{"formula": "NiCp2 adsorbed on bare W(110)", "case": "associative (non-dissociative) adsorption at 0.88 nm⁻²", "xc": "r2SCAN+rVV10", "remark": "partly dissociated, with a bond stretched by over 18%", "closest bonding distance of adsorbate Ni to surface W [Å]": 2.39, "closest bonding distance of adsorbate C to surface W [Å]": 2.19, "closest bonding distance of adsorbate H to surface W [Å]": 2.09, "largest Ni-C bond length change upon adsorption [Å]": 1.192, "largest change in d(C–C) from the free to the adsorbed molecule [Å]": 0.103, "largest C-H bond length change upon adsorption [Å]": 0.055}
{"formula": "aqueous [Pd(OH)6]²⁻", "case": "octahedral, singlet", "xc": "B3LYP-D4/C-PCM with no outer waters", "r(O–H) for the most positive H [Å]": 0.970, "zero-point energy (ZPE) [kJ mol⁻¹]": 204.8, "harmonic frequency ω of the symmetric stretching vibration of the bonds around Pd [cm⁻¹]": 502, "Pd coordination number": 6}
{"formula": "gas-phase reaction [GaMe2(OAc)]2 → 2 GaMe2(OAc)", "xc": "a collision-limit estimate on PBE0-D3(BJ)", "remark": "not checked against measurements", "log10(k∞,max/s⁻¹) at 200 °C": 11.2, "log10(k∞,max/s⁻¹) at 300 °C": 12.6}
{"formula": "Si(001)-(2×1):H surface (termination intact outside the sites involved)", "case": "band of the symmetric Si-H stretch of SiH3 bonded to Ge (one mode per cell) at the reacting site after the step SiH3CH3(g) → SiH3* + CH3* (at neighbouring atoms of two dimers in one row (bare Ge and bare Ge)), slab model with a cell area of 2.4 nm²", "xc": "r2SCAN+rVV10", "remark": "the product may have lower forms", "harmonic frequency [cm⁻¹]": 2197, "anharmonicity-corrected wavenumber (Morse model) [cm⁻¹]": 2120, "harmonic wavenumber ν̃ of the deuterated analogue (D instead of H) [cm⁻¹]": 1563}
{"formula": "initially bare Ge(100), with buckled dimers (p(2×2)), after adsorbing 6.3 O per nm²", "case": "1.28 nm² cell", "xc": "r2SCAN+rVV10", "remark": "a rebuilt layer, which a real surface needn't reach", "mean net atomic charge (Bader) of added O with 2 Ge neighbours [e]": -1.25, "mean O-Ge bond length for added O bonded to 2 Ge [Å]": 1.785}
{"formula": "polar o-HfO2 co-doped with cation-site V (6.25%) and anion-site N (3.12%)", "case": "stress-free boundary conditions, one quasirandom Hf30V2O62N2 simulation cell, whole-cell polarization switching that swaps polar and spacer layers", "xc": "HSE06 on r2SCAN+rVV10 geometries", "calculated band-gap energy (at the transition state) [eV]": 3.97}
{"formula": "Mg-Ti co-doped wurtzite GaN with 12.5% Mg and 12.5% Ti on the cation sites", "case": "fully relaxed Ga36Mg6Ti6N48 supercell, one special quasi-random structure", "xc": "HSE06", "remark": "not checked against measurements", "ε11^S (static, ⊥ c)": 10.26, "static dielectric tensor component ε33 at fixed strain": 11.98}
{"formula": "the reaction Mo(NH3)(CO)5* → Mo(NH3)(CO)4* + CO* on Mo/N-terminated β-Mo2N(001)", "xc": "optB88-vdW//rev-vdW-DF2", "remark": "this method puts whole depositions too far uphill", "ΔE of reaction with adsorbates at infinite separation [eV]": -0.96}
{"formula": "gaseous Sn(OtBu)2", "case": "name: bis(tert-butoxo)tin", "xc": "ωB97M-V//ωB97X-D3(BJ)", "remark": "not checked against measurements", "first vertical ionization energy [eV]": 8.85, "IP_ad [eV]": 8.44, "EA_vert [eV]": 0.37, "adiabatic electron affinity [eV]": 0.69, "anion VDE [eV]": 0.97}
{"formula": "F-terminated m-HfO2(-111) (18.3 F nm⁻²)", "case": "ligand transfer F* + Al(C2H5)3 → C2H5* + AlF(C2H5)2, which hands C2H5 to a top Hf atom (originally bonded to 5 F and 3 O), in-plane supercell area: 1.31 nm2", "xc": "RPBE//r2SCAN+rVV10", "remark": "not checked against measurements; the starting site has a lower form; the surface is metastable, as it has a lower form", "adsorption energy before reaction (negative if bound) [eV]": 0.29, "E_rxn, isolated reactants to isolated products [eV]": 0.40, "reaction energy to the adsorbed products, referenced to the separated reactants, excluding desorption [eV]": -1.11, "product desorption energy [eV]": 1.51}
{"formula": "amorphous InGaZnO4", "case": "Ga atom (bonded to 4 O; 3.91 Å from the defect) at an O vacancy holding one H (charge -1; as H on metal; the missing O was bonded to 3 In and 1 Ga; nearest metals Ga at 1.5 Å, Zn at 1.9 Å, Ga at 2.2 Å, Zn at 3.2 Å and Ga at 3.3 Å)", "xc": "LAK on r2SCAN geometries", "remark": "such values missed their lab check; a learned potential made the glass; metals trap two of the electrons, and in HSE06 such forms are almost never as stable as charge +1", "nuclear quadrupole coupling constant C_Q of ⁷¹Ga [MHz]": 21.4}
{"formula": "O DB with three Hf back bonds near the amorphous HfO2/monolayer WS2 interface", "case": "1.4 Å into the amorphous HfO2 from interface 2, total charge 0, reaction: O-H + H′2 → O-H′ + HH′", "xc": "r2SCAN+rVV10", "remark": "one path at one site in one model; more than one step, with one saddle converged; only H's modes are counted; not checked against measurements", "vibrational zero-point term in the forward activation barrier for ¹H [eV]": -0.042, "ΔZPE of the forward barrier for D [eV]": -0.030, "zero-point shift of the backward barrier, protium [eV]": -0.042, "zero-point energy correction to the reverse barrier for deuterium [eV]": -0.030, "zero-point energy contribution to ΔE of reaction, with hydrogen [eV]": 0.000, "ZPE correction to the reaction energy (D) [eV]": 0.000}
{"formula": "pre-reaction complex of the gas-phase ligand exchange TaF5 + SiH2I2 → TaF4I + SiH2FI", "case": "multiplicity = 1", "xc": "ωB97M-V//ωB97X-D3(BJ)", "remark": "not checked against measurements", "relative enthalpy at 298 K (vs. separated reactants) [kJ mol⁻¹]": -29.4}
{"formula": "amorphous Al2O3 surface with an OH density of 7.2 nm⁻²", "case": "reaction [C2H3O2]* + Ru(EtCp)2 → EtCp* + [C2H3O2]Ru(EtCp)* (Ru(EtCp)2 = bis(ethylcyclopentadienyl)ruthenium) at a full inhibitor layer of acetic acid (bound by AcOH + OH* → C2H3O2* + H2O; 5.4 per nm²), less one molecule per cell,, in-plane cell area 1.11 nm², pressure of the gas 10 Pa", "xc": "transition-state theory on HSE06-D3(BJ)//r2SCAN+rVV10", "remark": "not checked against measurements; from a constrained structure, not a true saddle; one patch of a glass that a learned potential made; the final products' energy is unknown; the reference layer relaxed to a lower form; the slab has a lower form; with estimated vibrations", "log10 of the net turnover frequency in s⁻¹ at 150 °C, neglecting competing reactions": -45.8, "log10 of the net turnover frequency in s⁻¹ at 250 °C, neglecting competing reactions": -37.5, "log10 of the net turnover frequency in s⁻¹ at 350 °C, neglecting competing reactions": -31.9}
{"formula": "the gas-phase reaction TiCp2HMe → TiCp2 + CH4", "xc": "transition-state theory on ωB97M(2)//PBE0-D3(BJ)", "remark": "not checked against measurements; the products need a change of spin", "log10(k∞/s⁻¹) at 200 °C": 5.3, "log10(k∞/s⁻¹) at 300 °C": 6.6, "log10(k∞/s⁻¹) at 400 °C": 7.5}
{"formula": "pyridine adsorbed on fluorinated wurtzite ZnO(10-10), with 11.9 F per nm²", "case": "associative (non-dissociative) adsorption at 0.75 nm⁻²", "xc": "rev-vdW-DF2//r2SCAN+rVV10", "remark": "not checked against measurements; the surface is metastable, as it has a lower form; a bond of the surface opens", "ΔE_ads (negative means binding) [eV]": -1.46}